First-principles data

Crystal & System & Method & Remark & Result \\
\hline
clean (100) surface of TiN & methoxo(methyl)bis(methylcyclopentadienyl)hafnium adsorbed, in-plane cell area 1.16 nm², pressure of the gas 10 Pa & transition-state theory on rev-vdW-DF2//r2SCAN+rVV10 & not checked against measurements & common logarithm of the fraction of sites occupied by the intact molecule at equilibrium at 250 °C, disregarding reactions -7.1 \\
amorphous Si$_{3}$N$_{4}$ with surface densities of 4.3 NH$_{2}$ and 4.3 NH per nm² & bis(ethylcyclopentadienyl)ruthenium adsorbed on a full inhibitor layer of acetic acid (bound by AcOH + NH2* → C2H3O2* + NH3; 4.3 per nm²), less one molecule per cell,, in-plane cell area 1.16 nm², pressure of the gas 10 Pa & transition-state theory on r2SCAN+rVV10 & not checked against measurements; one patch of a glass that a learned potential made; the slab has a lower form; with estimated vibrations & common logarithm of the fraction of sites occupied by the intact molecule at equilibrium at 250 °C, disregarding reactions -5.8 \\
clean (110) facet of W & TaCl5 adsorbed on a full inhibitor layer of butanethiol (bound by BuSH → C4H9* + S* + ½ H2; 2.7 per nm²), in-plane cell area 1.48 nm², pressure of the gas 10 Pa & transition-state theory on r2SCAN+rVV10 & not checked against measurements; it binds more strongly between the inhibitors; rates may be too high at low temperature; with estimated vibrations & common logarithm of the fraction of sites occupied by the intact molecule at equilibrium at 400 °C, disregarding reactions -7.4 \\
amorphous SiO$_{2}$ surface with an OH density of 4.1 nm⁻² & HfI4 adsorbed on a full inhibitor layer of butylphosphonic acid (bound by BuPO3H2 + OH* → PC4H10O3* + H2O; 3.4 per nm²), in-plane cell area 1.45 nm², pressure of the gas 10 Pa & transition-state theory on rev-vdW-DF2//r2SCAN+rVV10 & not checked against measurements; one patch of a glass that a learned potential made; the slab has a lower form; with estimated vibrations & common logarithm of the fraction of sites occupied by the intact molecule at equilibrium at 250 °C, disregarding reactions -2.3 \\
amorphous Al$_{2}$O$_{3}$ surface with an OH density of 7.2 nm⁻² & diethylzinc adsorbed, in-plane cell area 1.11 nm², pressure of the gas 10 Pa & transition-state theory on rev-vdW-DF2//r2SCAN+rVV10 & not checked against measurements; one patch of a glass that a learned potential made; the slab has a lower form & common logarithm of the fraction of sites occupied by the intact molecule at equilibrium at 250 °C, disregarding reactions -5.7 \\
clean (111) facet of Cu & tricarbonyl(trimethylenemethane)ruthenium adsorbed on a full inhibitor layer of 1,3-dimethylimidazol-2-ylidene (bound by IMe → C5H7N2* + ½ H2; 3.4 per nm²), less one molecule per cell,, in-plane cell area 1.48 nm², pressure of the gas 10 Pa & transition-state theory on optB88-vdW//r2SCAN+rVV10 & not checked against measurements; with estimated vibrations & common logarithm of the fraction of sites occupied by the intact molecule at equilibrium at 250 °C, disregarding reactions -8.0 \\
clean (0001) facet of Co & TiCl4 adsorbed, in-plane cell area 0.84 nm², pressure of the gas 10 Pa & transition-state theory on optB88-vdW//r2SCAN+rVV10 & not checked against measurements & common logarithm of the fraction of sites occupied by the intact molecule at equilibrium at 250 °C, disregarding reactions 0.0 \\
clean (0001) facet of Ru & tetrakis(dimethylamido)hafnium adsorbed on a full inhibitor layer of CF3COOH (bound by CF3COOH → C2O2F3* + ½ H2; 6.3 per nm²), in-plane cell area 1.57 nm², pressure of the gas 10 Pa & transition-state theory on optB88-vdW//r2SCAN+rVV10 & not checked against measurements; the adsorbed precursor is ionized, so this holds only at about one per cell; with estimated vibrations & common logarithm of the fraction of sites occupied by the intact molecule at equilibrium at 250 °C, disregarding reactions -4.7 \\
Si$_{0.5}$Ge$_{0.5}$(100)-2×1 surface with one hydrogen atom bonded to each end of every dimer & BCl3 adsorbed, in-plane cell area 1.22 nm², pressure of the gas 10 Pa & transition-state theory on r2SCAN+rVV10 & not checked against measurements; one random arrangement of the alloy & common logarithm of the fraction of sites occupied by the intact molecule at equilibrium at 250 °C, disregarding reactions -9.3 \\
aminated m-HfO$_{2}$(001) with 3.8 bridging NH$_{2}$/nm² and 3.8 bridging OH/nm² & aniline adsorbed, in-plane cell area 1.06 nm², pressure of the gas 10 Pa & transition-state theory on optB88-vdW//r2SCAN+rVV10 & not checked against measurements; the slab has a lower form & common logarithm of the fraction of sites occupied by the intact molecule at equilibrium at 250 °C, disregarding reactions -5.1 \\
hydroxylated monoclinic ZrO2(-111), with 4.5 bridging OH per nm² & tetrakis(dimethylamido)hafnium adsorbed on a full inhibitor layer of butanethiol (bound by BuSH + OH* → C4H9S* + H2O; 3.0 per nm²), less one molecule per cell,, 1.33 nm² cell, gas at 10 Pa & transition-state theory on rev-vdW-DF2//r2SCAN+rVV10 & not checked against measurements; with estimated vibrations & common logarithm of the fraction of sites occupied by the intact molecule at equilibrium at 250 °C, disregarding reactions -11.5 \\
clean (110) facet of Mo & MoCl5 adsorbed on a full inhibitor layer of 2,2,6,6-tetramethyl-3,5-heptanedione (enol) (bound by Hthd → C11H19O2* + ½ H2; 1.3 per nm²), less one molecule per cell,, in-plane cell area 1.54 nm², pressure of the gas 10 Pa & transition-state theory on rev-vdW-DF2//r2SCAN+rVV10 & not checked against measurements; its electronic state is in doubt; with estimated vibrations & common logarithm of the fraction of sites occupied by the intact molecule at equilibrium at 400 °C, disregarding reactions 0.0 \\